r2SCAN+rVV10 run on orthorhombic C14H8Br2O2 (P2_12_12, no. 18) finished: effective electron mass in the a direction = 4.3 mₑ, conduction-band effective mass along c = 5.8 mₑ
r²SCAN run on monoclinic SnZnF4 (C2/c, no. 15) finished: m_e* (13° from [001]) = 0.92 mₑ, CB effective mass m_e* at 13° from the a* direction = 1.7 mₑ, electron effective mass m_e* along the b direction = 3.8 mₑ
r2SCAN+rVV10 run on Rb2SiTe3 (C2/m) finished: electron effective mass m_e* along the b direction = 0.57 mₑ, conduction-band effective mass at 18° from [101] = 0.67 mₑ, conduction-band effective mass at 3° from [10−1] = 2.2 mₑ
r2SCAN+rVV10 run on rhombohedral CaGeTe2 (R-3m, no. 166) finished: m_e* in the ab plane = 0.28 mₑ, conduction-band effective mass along c = 0.82 mₑ